r2SCAN gives Y impurity in B2Ti (P6/mmm) (chemical potentials bounded by the elemental phases or spontaneous vacancy formation, competing compounds not considered) (remark: this method missed its lab check; may not be converged with the cell's size; this route is in doubt) an activation energy for Ti-vacancy-mediated diffusion at equilibrium under Ti-rich conditions, referenced to the most stable site of 11.13 eV and an activation energy for Ti-vacancy-mediated diffusion at equilibrium under B-rich conditions, referenced to the most stable site of 7.77 eV. PBEsol on r2SCAN geometries gives Rh impurity in CTi (Fm-3m) (chemical potentials bounded by the elemental phases or spontaneous vacancy formation, competing compounds not considered) (remark: the same calculation in r2SCAN missed its lab check; this route is in doubt) an activation energy for Ti-vacancy-mediated diffusion at equilibrium under Ti-rich conditions, referenced to the most stable site of 9.24 eV and an activation energy for Ti-vacancy-mediated diffusion at equilibrium under C-rich conditions, referenced to the most stable site of 8.57 eV. r2SCAN predicts that La impurity in RuTi (Pm-3m) (chemical potentials bounded by the elemental phases or spontaneous vacancy formation, competing compounds not considered) (remark: this method missed its lab check; this route is in doubt) has an activation energy for Ti-vacancy-mediated diffusion at equilibrium under Ru-rich conditions, referenced to the most stable site of 4.25 eV and an activation energy for Ti-vacancy-mediated diffusion at equilibrium under Ti-rich conditions, referenced to the most stable site of 5.94 eV. r2SCAN gives Cr impurity in NTi2 (P42/mnm) (chemical potentials bounded by the elemental phases or spontaneous vacancy formation, competing compounds not considered) (remark: this method missed its lab check) an activation energy for Ti-vacancy-mediated diffusion at equilibrium under Ti-rich conditions, referenced to the most stable site of 5.94 eV and an activation energy for Ti-vacancy-mediated diffusion at equilibrium under N-rich conditions, referenced to the most stable site of 3.74 eV.